α-Al$_2$O$_3$ [R-3c], Va$_{Al}$-N$_{O}$ pair, charge -1, spin 1/2, about C1 symmetry, nucleus: Al with 5 O at 1.82 to 2.02 Å and 1 N at 2.00 Å, 2.0 Å from the atom with the most spin by DD-PBE0 on HSE06 geometries -> e²qQ/h of ²⁷Al 3.35 MHz, N↑ − N↓ in the atom's Voronoi cell -0.001 electrons
wurtzite AlN [P63mc], Si on N's site, charge 0, spin 1/2, about C1 symmetry, nucleus: Al with 3 N at 1.88 to 1.89 Å and 1 Si at 2.25 Å, 2.25 Å from the atom with the most spin by HSE06 -> e²qQ/h of ²⁷Al 2.05 MHz, asymmetry parameter η 0.61, N↑ − N↓ in the atom's Voronoi cell 0.002 electrons, N$_s$↑ − N$_s$↓ in the atom's PAW sphere -0.002 electrons, spin-up minus spin-down p occupation in the atom's PAW sphere -0.003 electrons, d-orbital spin population in the atom's PAW sphere 0.001 electrons